Compound; System; Functional; Remark; Result
a-InGaZnO4 (cooling rate 3 K/ps); "H on metal at an O vacancy holding one H (charge -1; with two electrons trapped on metals)"; DFT-r2SCAN; "such values missed their lab check, which had only other elements; a learned potential made the glass; some sites may ionize in a larger cell; some sites include a lasting rearrangement of the glass; most sites are probably less stable than at charge +1"; "²H nuclear quadrupole coupling constant C_Q (mean absolute value, 29 sites) 0.062 MHz; lower end of the range of ²H C_Q magnitudes at 29 sites 0.030 MHz; upper end of the range of ²H C_Q magnitudes at 29 sites 0.101 MHz; ²H C_Q magnitude std. dev. (1σ, 29 sites) 0.017 MHz; average absolute quadrupolar coupling constant C_Q of H-2, 4 sites bonded to 1 Ga 0.085 MHz; average of abs(C_Q) for hydrogen-2 over the 5 sites where it is bound to 1 Ga and 1 Zn 0.076 MHz"
amorphous In-Ga-O with In:Ga = 3:1; H on metal at an O vacancy holding one H (charge +1); DFT-r2SCAN; "such values missed their lab check, which had only other elements; a learned potential made the glass; some sites aren't minima in HSE06; some sites include a lasting rearrangement of the glass"; average of abs(C_Q) for hydrogen-2 over the 6 sites where it is bound to 1 In and 1 Ga 0.066 MHz
amorphous In-Ga-Zn-O (In:Ga:Zn = 1:3:2); hydroxyl's H at an O vacancy holding two H (charge +2); LAK on r²SCAN geometries; "such values missed their lab check, which had only other elements; a learned potential made the glass; some sites include a lasting rearrangement of the glass"; "²H nuclear quadrupole coupling constant C_Q (mean absolute value, 8 sites) 0.245 MHz; lower end of the range of ²H C_Q magnitudes at 8 sites 0.194 MHz; upper end of the range of ²H C_Q magnitudes at 8 sites 0.285 MHz; ²H C_Q magnitude std. dev. (1σ, 8 sites) 0.038 MHz"
amorphous In-Ga-Zn-O (In:Ga:Zn = 5:1:3); "hydroxyl's H at interstitial H (charge -1; with two electrons trapped on metals)"; HSE06 on r²SCAN geometries; "such values missed their lab check, which had only other elements; a learned potential made the glass; most sites may ionize in a larger cell; some sites aren't minima in HSE06; most sites include a lasting rearrangement of the glass; most sites are probably less stable than at charge +1"; "²H nuclear quadrupole coupling constant C_Q (mean absolute value, 26 sites) 0.211 MHz; lower end of the range of ²H C_Q magnitudes at 26 sites 0.056 MHz; upper end of the range of ²H C_Q magnitudes at 26 sites 0.302 MHz; ²H C_Q magnitude std. dev. (1σ, 26 sites) 0.063 MHz; ²H quadrupole coupling e²qQ/h (C_Q), average magnitude over the 10 sites with the H-bearing O bonded to 2 In and 1 Zn 0.213 MHz; ²H quadrupole coupling constant magnitude C_Q averaged over the 4 sites where the parent O is coordinated by 3 In 0.229 MHz"